DFT results

Calculations on MgMnW2O8 (space group P2, monoclinic) (UUD spin structure) with PBEsol+SOC yield a magnetic moment of 0.14 μB/atom.